DFT results

With LAK on r2SCAN geometries, we obtain for an O atom (neighbours Ga at 1.89 Å (which has 5 O), Zn at 1.90 Å (4 O), Zn at 1.94 Å (4 O); 3.25 Å from the defect) at an O vacancy holding two H (charge 0; as two H on metals; the missing O was bonded to 1 Ga and 3 Zn; nearest metals Zn at 1.6 Å, Ga at 2.0 Å, Zn at 2.2 Å, Zn at 2.3 Å and Ga at 3.3 Å) in amorphous Ga-Zn mixed oxide with a molar Ga-to-Zn ratio of 1:5 (remark: such values missed their lab check; a learned potential made the glass) an oxygen-17 quadrupolar coupling C_Q of 3.75 MHz and an electric-field-gradient (EFG) asymmetry η of 0.35.
Calculations on an O atom (bonded to H and C, and to Hf of the surface; donating an H bond to O) of intact adsorbed iPrOH on hydroxylated monoclinic HfO2(-111), with 2.3 terminal OH, 2.3 bridging OH and 2.3 H2O per nm² (coverage 0.76 per nm²) with r2SCAN ΔSCF on r2SCAN+rVV10 geometries (remark: its lab check passed, but had no case like this) yield an O 1s BE (vs. E_vac of the adsorbate-free surface, one-point calibration to experiment) of 538.02 eV, an oxygen 1s core-electron binding energy shift (ΔCEBE) from the same level in the substrate of 3.28 eV, an initial-state O 1s chemical shift referenced to the substrate signal of 2.04 eV and a final-state (screening) contribution to the O 1s binding energy shift from the substrate line of 1.24 eV.
With HSE06, we obtain for the Si–Mg complex (Si_N–Mg_Si) in beta-Si3N4 (charge-state-specific ground-state geometry) (remark: not checked against measurements) a hydrostatic strain-induced shift in formation energy for charge state q = +1 at ΔV/V = -1.5%, with E_F at the valence band maximum of 48 meV, a hydrostatic strain-induced shift in formation energy for charge state q = +1 at ΔV/V = +1.5%, with E_F at the valence band maximum of -69 meV, a change in defect formation energy at -2% biaxial strain in the (001) plane for charge state +1, with the Fermi level at the VBM of 276 meV, a change in defect formation energy at +2% biaxial strain in the (001) plane for charge state +1, with the Fermi level at the VBM of -452 meV, a change in defect formation energy at -1% strain under uniaxial stress along [100] for charge state +1, most favorable orientation, Fermi level at the VBM of 0 meV and a change in defect formation energy at +1% strain under uniaxial stress along [100] for charge state +1, most favorable orientation, Fermi level at the VBM of -109 meV.
Calculations on an O atom (in a molecule with no bond to the surface; bonded to C and Hf; one of 4 alike) of intact adsorbed Hf(OtBu)4 on hydroxylated α-Al2O3(0001) surface with 15.3 bridging OH groups per nm² (surface concentration Γ = 0.73 nm⁻²) with r2SCAN on r2SCAN+rVV10 geometries yield a Bader charge on O in the ground state of -1.25 e, a Bader charge of O with the core hole (hole charge included) of -0.71 e, an increase in the adsorbate's Bader electron population with the core hole (an overestimate of the charge transfer) of 0.05 and a spread of initial-state O 1s binding-energy shifts over like sites (maximum minus minimum) of 0.17 eV.
With harmonic transition-state theory on r2SCAN+rVV10//rev-vdW-DF2, we obtain for the reaction [CH3][N]1[Si]2[N]([CH3])[C]12[CH3]* → cyclo[C(CH3)(NCH3)N(CH3)Si]* on Ni/Si-terminated NiSi(010) (axes b < a < c) (remark: the same calculation in rev-vdW-DF2 missed its lab check on barriers; further bonds break past the saddle) a log10(k_f/s⁻¹) at 200 °C of 8.7, a log10(k_f/s⁻¹) at 300 °C of 9.3 and a log10(k_f/s⁻¹) at 400 °C of 9.7.
With RPBE, we obtain for Si GB diffusion in fcc Cu (along the Σ3(112)[1-10] STGB) (remark: the same calculation in r2SCAN missed its lab check) a segregation energy relative to the most stable site in bulk Cu (negative = favourable) of -0.16 eV.
With rev-vdW-DF2, we obtain for an interstitial O impurity in the subsurface of Ir(211) (stepped) (11 O* per cell, areal density 15.1 nm⁻², weakest-binding one moved to its minimum-energy site in the first 2.15 Å under the surface, other O* staying adsorbed) a signed vertical distance of O above the clean slab's top atoms of -0.31 Å, a shortest O–Ir distance of 2.01 Å, a r(O···O) to the closest other O in the layer of 2.51 Å and a Bader net atomic charge Q(O) of -0.89 e.
Calculations on the etch step CCl4(g) → CCl3 (on 2 Al) + Cl (on 1 Al), where the CCl3 is held only through its Cl, with no bond from its C to the surface (CCl4 breaking its C-Cl bond) on pristine AlN(10-10) (periodic slab with a lateral area of 0.93 nm²) with HSE06-D3(BJ)//r2SCAN+rVV10 (remark: not checked against measurements; a far lower form of the product probably exists) yield a ΔE‡_rev of 0.94 eV.
With optB86b-vdW on r2SCAN geometries, we obtain for Ir dissolved in MoSi2 (I4/mmm, tetragonal) (chemical potentials bounded by the elemental phases or spontaneous vacancy formation, competing compounds not considered) (remark: not checked against measurements; may not be converged with the cell's size; this route is in doubt) an equilibrium activation energy for diffusion by the interstitial mechanism, relative to its most stable site (Mo-rich limit) of 6.01 eV and an equilibrium activation energy for diffusion by the interstitial mechanism, relative to its most stable site (Si-rich limit) of 7.39 eV.
Calculations on layered hexagonal (held flat) ZnO with Co on 4.17% of the cation sites (stress-free, one quasi-random Zn46Co2O48 cell) with HSE06 on r2SCAN+rVV10 geometries (remark: not checked against measurements; a structure has almost no gap, so the k-mesh may be too coarse) yield an energy relative to the wurtzite phase of 132.2 meV per formula unit.
Calculations on the O atom (of those within 4 Å) whose 1s level changes most at an O vacancy (charge 0) in amorphous In-Zn oxide (In:Zn = 1:1) with LAK ΔSCF on r2SCAN geometries (remark: not checked against measurements; a learned potential made the glass; some sites may ionize in a larger cell; some sites aren't minima in HSE06; some sites include a lasting rearrangement of the glass) yield a chemical shift of the O 1s binding energy with respect to its average in the defect-free film, averaged over the 7 O atoms bound to 1 In and 3 Zn of 0.12 eV.
With ωB97M-V//r2SCAN+rVV10, we obtain for the reaction NH3(g) + CH3* → NH2* + CH4(g) (exchange with a surface group; the molecule's H atom bonds to the surface group's C atom, and the rest of the molecule stays on the surface) at a surface Sc atom next to N on otherwise bare GaN(10-10) (neighbouring N atom carrying H, lateral cell area 1.32 nm²) (remark: not checked against measurements) an adsorption energy before reaction (negative if bound) of -1.72 eV, a reaction energy from separated reactants to separated products of -1.94 eV, a reaction energy to the adsorbed product state, referenced to the separated reactants, before desorption of -2.33 eV and an energy cost of desorbing the gaseous product from the surface of 0.39 eV.
With HSE06, we obtain for C on Si's site near the interface of nitrided SiO2 on the polar faces of 4H-SiC (1.1 Å into the 4H-SiC from interface 2, the C face, (000-1), of 4H-SiC against nitrided SiO2, at a site bonded to 2 C + 2 N) (remark: one site in one model; one charge is only metastable; its depth differs with its charge; this method missed its lab check; includes rebonding) a vertical -4-to--3 level measured from the valence band maximum of 4H-SiC of 2.95 eV, a reorganisation energy released in charge state -3 after vertical charge transition from -4 of 0.94 eV and a mass-weighted displacement ΔQ between charge states -3 and -4 of 1.6 amu^½ Å.
Calculations on a W-for-Zn substitution (W_Zn) in SnZn2O4 (P4122, tetragonal) (Wyckoff 4a site, 6-fold coordinated by O, mean neighbour distance 2.13 Å) with DD-RSH-CAM (remark: a lower state may be missing) yield a FWHM at 300 K of the luminescence from electron capture by a centre of charge +4 of 0.72 eV.
Calculations on a Ga atom (bonded to 4 O; 3.24 Å from the defect) at an O vacancy holding one H (charge -1; as H on metal; the missing O was bonded to 1 Ga and 3 Zn; nearest metals Zn at 1.7 Å, Ga at 1.8 Å, Zn at 2.1 Å, Zn at 2.1 Å and Ga at 3.4 Å) in non-crystalline In–Ga–Zn oxide with [In]:[Ga]:[Zn] = 1:3:6 with LAK on r2SCAN geometries (remark: such values missed their lab check; a learned potential made the glass; it may ionize in a larger cell; metals trap two of the electrons, and in HSE06 such forms are almost never as stable as charge +1) yield a quadrupole interaction constant C_Q of the ⁷¹Ga nucleus of 15.5 MHz.
Calculations on HfS2 (P-3m1) with Br on 5.56% of the S sites (1.7×10²¹ cm⁻³) (bulk layered crystal, periodic array of neutral dopants, at the undoped r2SCAN+rVV10 lattice, no spin-orbit coupling) with HSE06 on r2SCAN+rVV10 geometries (remark: not checked against measurements) yield a zone-folding-corrected Fermi velocity ratio v_F(doped)/v_F(undoped band) of 0.97, a fraction of spectral weight remaining in the unfolded band at the Fermi surface (FS) of 95 %, a Br-projected weight of the band at E_F of 0.8 % and a wavefunction weight of the undoped band on the replaced atom at k_F of 1.4 %.
Calculations on the Sc–N complex (Sc_Zr–N_O) in monoclinic ZrO2 (P21/c, monoclinic) (charge -1, spin 1/2, on the O site with 4 Zr at a mean 2.21 Å, about C1 symmetry, nucleus: O with 3 Zr at 2.13 to 2.25 Å and 1 Sc at 2.20 Å, 2.75 Å from the atom with the most spin) with HSE06 (remark: this charge is never the stable one) yield a spin-up minus spin-down p occupation in the atom's PAW sphere of 0.024 electrons.
With LAK on r2SCAN geometries, we obtain for In2O3 (Ia-3) with Mo on 1.56% of the In sites (4.8×10²⁰ cm⁻³) (periodic array of neutral dopants, site beside 6 O, at the undoped r2SCAN lattice, site symmetry -3, no spin-orbit coupling) (remark: not checked against measurements; another form is close in energy, and other methods may prefer it; dopant states pin the Fermi level, so the carrier count is an estimate) a net magnetisation per impurity atom of 2.77 Bohr magnetons, a Mo magnetic moment of 2.32 Bohr magnetons and a spin magnetic moment on the atoms coordinating Mo of 0.05 Bohr magnetons.
Calculations on substitutional F on the Te site in freestanding GaTe monolayer with HSE06 (remark: not checked against measurements) yield a neutral defect formation energy referenced to F2 gas and solid Te of -1.09 eV.
Calculations on a P-for-N substitution (P_N) in Ta3N5 (Cmcm, orthorhombic) (Wyckoff position 8f, coordinated by 4 Ta at 2.12 Å on average) with r2SCAN yield a Bader charge on P for defect charge state q = +2 of 0.98 e.
With LAK on r2SCAN geometries, we obtain for an O atom (bonded to 3 In and 1 Zn; 2.79 Å from the defect) at an O vacancy holding one H (charge +1; as H on metal; the missing O was bonded to 4 In; nearest metals In at 2.0 Å, In at 2.5 Å, In at 2.6 Å, In at 3.4 Å and In at 4.2 Å) in non-crystalline In–Ga–Zn oxide with [In]:[Ga]:[Zn] = 10:1:1 (remark: such values missed their lab check; a learned potential made the glass) an oxygen-17 quadrupolar coupling C_Q of 2.54 MHz.
Calculations on diffusion of the interstitial O along the coincidence interface of tetragonal WSi2(110) with Ta-terminated WC-type TaN(0001) (lattices matched 4:9 by surface cells, in-plane rotation 0.2°, TaN lattice strained to fit by 3.1% and 2.3%) with PBEsol (remark: the same calculation in r2SCAN missed its lab check; an idealized interface) yield an activation energy for migration along [-111] of 2.44 eV, an in-plane diffusion barrier ⊥ [-111] of 2.44 eV, an excess migration barrier over bulk for the easiest direction of 1.48 eV and a migration barrier in the easiest direction minus the bulk's, plus the segregation energy of -2.59 eV.
With r2SCAN, we obtain for a-Ga-Zn-O (Ga:Zn = 1:2) containing an F_i defect (total charge -1, fluoride configuration, first shell of F: 3 Zn at 2.00, 2.15 and 2.24 Å) (remark: a learned potential made the glass) a highest defect-mode frequency in the harmonic, fixed-host approximation of 365 cm^-1 and a Bader charge on that F atom of -0.80 e.
Calculations on the etch step *Pd + *F → PdF(g) (the Pd is an adatom, and takes F from the terrace) on Pd(111) with 1.0 F per nm² on its terrace (1.05 nm² cell) with RPBE//r2SCAN+rVV10 (remark: not checked against measurements; its electronic state is in doubt) yield a ΔE_rxn before desorption of the products of -0.28 eV.